DFT results

crystal	space group	theory	calculated energy gap [eV]	observed
NbO2F	Cmcm	DD-RSH-CAM with spin-orbit coupling	5.68	NbO2F (ReO3 type, Pm-3m): optical gap = 3.1 eV (diffuse reflectance)